DFT results

Task: estimate the r2SCAN result for neutral V_Pd (4-fold site) in tetragonal RhPd3Y2Ge4 (No. 115) (40-atom host supercell).
Answer: mean outward displacement of first-shell atoms from the defect site -0.238 Å and max. displacement of host atoms 0.241 Å

Q: What does r2SCAN give for neutral V_Sb (next to 1 Co and 3 Fe) in rhombohedral CoFeTi2Sb2 (No. 160) (24-atom host supercell) (remark: doubtful)?
A: The mean outward displacement of first-shell atoms from the defect site is -0.266 Å and the max. displacement of host atoms is 0.426 Å.

Task: estimate the r2SCAN result for neutral Au_In in cubic InCu4Au (No. 216) (24-atom host supercell).
Answer: mean outward displacement of first-shell atoms from the defect site -0.015 Å and max. displacement of host atoms 0.017 Å

Q: What does r2SCAN give for neutral Se_Bi in monoclinic BiTl2LaSe4 (No. 10) (32-atom host supercell)?
A: The mean outward displacement of first-shell atoms from the defect site is -0.062 Å and the max. displacement of host atoms is 0.360 Å.

Q: What does r2SCAN give for neutral V_F in orthorhombic PdRb2F2Cl2 (No. 25) (28-atom host supercell)?
A: The mean outward displacement of first-shell atoms from the defect site is 0.055 Å and the max. displacement of host atoms is 0.220 Å.

Q: What does PBEsol give for a neutral Si-on-Au antisite in NpAu2Si2 (I4/mmm) (25-atom cell)?
A: The mean outward displacement of first-shell atoms from the defect site is 0.043 Å and the max. displacement of host atoms is 0.098 Å.

Q: What does r2SCAN give for a neutral Zn vacancy (site 4 of 4) in CdZn7O8 (Pmm2) (32-atom cell)?
A: The mean outward displacement of first-shell atoms from the defect site is 0.216 Å and the max. displacement of host atoms is 0.305 Å.

Q: What does r2SCAN give for a neutral Zn-on-Si antisite in LaZn3Si (I4mm) (25-atom cell)?
A: The mean outward displacement of first-shell atoms from the defect site is 0.018 Å and the max. displacement of host atoms is 0.075 Å.

Task: estimate the r2SCAN result for neutral V_N (site 2 of 4) in monoclinic CaP2N4 (No. 9) (28-atom host supercell).
Answer: mean outward displacement of first-shell atoms from the defect site -0.016 Å and max. displacement of host atoms 0.119 Å

Q: What does r2SCAN give for neutral Nb_Ti in trigonal NbHf4TiC6 (No. 156) (48-atom host supercell)?
A: The mean outward displacement of first-shell atoms from the defect site is 0.012 Å and the max. displacement of host atoms is 0.026 Å.

Q: What does r2SCAN give for a neutral S vacancy (site 2 of 4) in Cd5ZnS4Te2 (P3m1) (36-atom cell)?
A: The mean outward displacement of first-shell atoms from the defect site is -0.365 Å and the max. displacement of host atoms is 0.900 Å.

Q: What does r2SCAN give for neutral V_As (next to 4 In) in tetragonal Ga2In4P3As3 (No. 115) (24-atom host supercell)?
A: The mean outward displacement of first-shell atoms from the defect site is -0.218 Å and the max. displacement of host atoms is 0.229 Å.

Task: estimate the PBEsol result for neutral V_P in tetragonal FeMnZrP2 (No. 119) (25-atom host supercell).
Answer: mean outward displacement of first-shell atoms from the defect site -0.131 Å and max. displacement of host atoms 0.225 Å

Q: What does PBEsol give for neutral Ir_Hf (site 1 of 2) in tetragonal GaInCo2Ir2Hf2 (No. 115) (32-atom host supercell)?
A: The mean outward displacement of first-shell atoms from the defect site is -0.059 Å and the max. displacement of host atoms is 0.081 Å.

Task: estimate the r2SCAN result for a neutral vanadium-on-Ga antisite defect in tetragonal Ga2V6C (No. 139) (36-atom host supercell).
Answer: mean outward displacement of first-shell atoms from the defect site -0.019 Å and max. displacement of host atoms 0.103 Å

Q: What does r2SCAN give for neutral V_C (next to 3 Nb and 1 Si) in trigonal Ti2NbSi2C5 (No. 156) (30-atom host supercell)?
A: The mean outward displacement of first-shell atoms from the defect site is -0.182 Å and the max. displacement of host atoms is 0.196 Å.

Q: What does PBEsol give for neutral V_La (site 2 of 2) in monoclinic ScYLa2 (No. 8) (36-atom host supercell)?
A: The mean outward displacement of first-shell atoms from the defect site is -0.024 Å and the max. displacement of host atoms is 0.251 Å.

Task: estimate the r2SCAN result for a neutral Au vacancy in HfAuAl (P-6m2) (36-atom cell).
Answer: mean outward displacement of first-shell atoms from the defect site -0.110 Å and max. displacement of host atoms 0.110 Å

Task: estimate the r2SCAN result for neutral Ga_P (site 1 of 2) in monoclinic Ga8P2As3Sb3 (No. 6) (32-atom host supercell).
Answer: mean outward displacement of first-shell atoms from the defect site 0.027 Å and max. displacement of host atoms 0.085 Å

Task: estimate the r2SCAN result for neutral V_Co in trigonal Co2HfP2 (No. 164) (30-atom host supercell).
Answer: mean outward displacement of first-shell atoms from the defect site -0.036 Å and max. displacement of host atoms 0.118 Å

Task: estimate the r2SCAN result for neutral V_Zn (site 3 of 3) in rhombohedral Zn3Cd5SSe7 (No. 160) (48-atom host supercell).
Answer: mean outward displacement of first-shell atoms from the defect site -0.006 Å and max. displacement of host atoms 0.113 Å

Q: What does HSE06 give for neutral V_O (site 2 of 3) in orthorhombic MgSO4 (No. 31) (24-atom host supercell)?
A: The mean outward displacement of first-shell atoms from the defect site is -0.189 Å and the max. displacement of host atoms is 0.290 Å.

Task: estimate the PBEsol result for neutral Mn_Au in cubic AuMn2S4 (No. 227) (28-atom host supercell).
Answer: mean outward displacement of first-shell atoms from the defect site -0.085 Å and max. displacement of host atoms 0.086 Å

Q: What does r2SCAN give for neutral Mn_Zr in rhombohedral ZrV2MnO6 (No. 146) (40-atom host supercell)?
A: The mean outward displacement of first-shell atoms from the defect site is 0.059 Å and the max. displacement of host atoms is 0.141 Å.

Task: estimate the r2SCAN result for a neutral Sc vacancy in Sc3MnAl3Si2 (P31m) (27-atom cell) (remark: not the ground state).
Answer: mean outward displacement of first-shell atoms from the defect site -0.023 Å and max. displacement of host atoms 0.140 Å

Task: estimate the r2SCAN result for neutral V_B in hexagonal NbSc2B6 (No. 191) (27-atom host supercell).
Answer: mean outward displacement of first-shell atoms from the defect site 0.131 Å and max. displacement of host atoms 0.182 Å

Q: What does r2SCAN give for a neutral Si vacancy in YNi2SiP (I4mm) (25-atom cell)?
A: The mean outward displacement of first-shell atoms from the defect site is 0.052 Å and the max. displacement of host atoms is 0.061 Å.

Task: estimate the r2SCAN+rVV10 result for neutral Pb_Ge in rhombohedral PbGe2Br6 (No. 166) (36-atom host supercell).
Answer: mean outward displacement of first-shell atoms from the defect site 0.167 Å

Q: What does r2SCAN give for neutral Tl_Na in cubic TlNaFr2Cl6 (No. 225) (40-atom host supercell)?
A: The mean outward displacement of first-shell atoms from the defect site is 0.071 Å and the max. displacement of host atoms is 0.071 Å.

Task: estimate the r2SCAN result for a neutral O vacancy (site 2 of 4) in NiAsO2 (P1) (32-atom cell) (remark: not the ground state; doubtful: the result may have an error that comes from the set-up or the analysis).
Answer: mean outward displacement of first-shell atoms from the defect site -0.237 Å

Q: What does r2SCAN give for neutral V_N (next to 3 Ta, 1 Ti and 2 Zr) in orthorhombic Ta2TiZrN4 (No. 25) (32-atom host supercell)?
A: The mean outward displacement of first-shell atoms from the defect site is 0.009 Å and the max. displacement of host atoms is 0.072 Å.

Task: estimate the r2SCAN result for neutral V_Al (4-fold site) in inverse spinel Al2NiO4 (No. 74) (28-atom host supercell).
Answer: mean outward displacement of first-shell atoms from the defect site 0.195 Å and max. displacement of host atoms 0.224 Å